## ZrIr2 [I41/amd], Ta-for-Zr substitution (Ta_Zr), on 1 of 8 sublattice sites
r2SCAN+SOC results
DOS within ~0.4 eV of EF: 0.560 states/eV per atom

## Ba2CuAuO4 [P4/mmm]
r²SCAN results
spin polarisation in the vicinity of the Fermi level: -33.83 %
maximum spin magnetic moment on a single atom: 0.175 Bohr magnetons

## ordered Ga0.2Al0.8P0.4As0.6 [I-4m2], neutral As vacancy (V_As) (site 2 of 2), calculated in a cell of 50 atoms
HSE06 results
computed largest energy gap near the Fermi level: 0.685 eV
computed HOMO-LUMO gap: 0.613 eV
total magnetic moment per cell: 1 Bohr magnetons
maximum spin magnetic moment on a single atom: 0.066 Bohr magnetons

## ordered HgS0.75Se0.25 [P3m1], Sb-for-Se substitution (Sb_Se) (site 2 of 2), on 1 of 6 sublattice sites
r2SCAN+D3(BJ) results
remark: doubtful: the moment doesn't fit the electron count, so bands are partly filled on this k-mesh
total magnetic moment per cell: 0.666 Bohr magnetons
maximum spin magnetic moment on a single atom: 0.147 Bohr magnetons

## Ca2Ru3O8 [P1]
AM05 results
remark: doubtful: the moment doesn't fit the electron count, so bands are partly filled on this k-mesh
maximum spin magnetic moment on a single atom: 1.047 Bohr magnetons

## Ba2CuSi3 [Fmmm]
LDA results
remark: doubtful: it includes the strain energy of another functional's geometry
ΔEf: -0.46 eV/atom

## Ga6As5N [P31m]
r²SCAN results
average volume per atom: 20.4 Å^3/atom

## kesterite Cu2ZnGeTe4, Ti-for-Cu substitution (Ti_Cu) (site 2 of 2), on 1 of 8 sublattice sites
r²SCAN results
substitution energy E_sub: 0.03 eV

## NaAuSe2 [P21/c], neutral Au vacancy, 32-atom cell, from the pure elements
PBEsol results
ΔEf: 1.80 eV

## Rh2AgSn2 [P4/mbm]
HSE06 results
DOS within ~0.2 eV of EF: 0.225 states/eV per atom

## AgCuHgGeTe4 [I-4], Cd substituting for Hg, 1 in 5
MACE-MPA-0 (machine-learned potential) results
substitution energy E_sub: -0.54 eV

## ZnAl [P4/nmm], neutral C interstitial defect (C_i), 32-atom simulation cell, Al-rich chemical potentials
r²SCAN results
remark: doubtful
ΔEf: 1.29 eV

## Ba3Sr2Al5Sn [P-6m2]
HSE06 results
DOS within ~0.4 eV of EF: 0.332 states/eV per atom

## MnRh2Ga [Fm-3m]
LDA (VWN) results
DOS within ~0.4 eV of EF: 0.634 states/eV per atom
spin polarisation in the vicinity of the Fermi level: 76.73 %
maximum spin magnetic moment on a single atom: 3.378 Bohr magnetons

## ordered Hf0.8Ti0.2S2 [P-3m1]
PBEsol+DMFT results
highest long-lived on-site d-electron moment in the paramagnetic (PM) phase: 0.000 Bohr magnetons
largest instantaneous d-shell moment m_inst: 1.381 Bohr magnetons

## HfFeIrGa(110) slab [F-43m], 4.3-Å-thick slab
HSE06 results
total magnetic moment per atom: 0.47 μB per atom

## Hf4O [C2/c], Ta-for-Hf substitution (Ta_Hf) (14-fold site), on 1 of 24 sublattice sites
r²SCAN results
DOS within ~0.4 eV of EF: 0.536 states/eV per atom

## NbFeGe(010) slab [Pnma], 5.7-Å-thick slab
PBEsol results
vacuum work function: 4.43 eV

## HfGe [Fm-3m], neutral O interstitial, 32-atom cell
HLE17 results
DOS within ~0.4 eV of EF: 0.268 states/eV per atom

## Co3RhAs4P4 [P1]
WC results
remark: doubtful
me*: 0.56 m0

## Y3Sc2(001) slab [C2/c], 8.3-Å-thick slab
HSE06 results
remark: doubtful: it includes the strain energy of another functional's geometry
γ_surf: 1.26 J/m2

## AgAlTe2 [I-42d], Sc-for-Ag substitution (Sc_Ag), on 1 of 10 sublattice sites
r²SCAN results
substitution energy E_sub: 0.21 eV

## MgGa2Te4(101) slab [I-42m], 10.7-Å-thick slab
PBEsol results
ionization potential: 5.28 eV

## Co6Ga5Ge(010) slab [Cmmm], 12.1-Å-thick slab
PBEsol results
γ_surf: 1.45 J/m2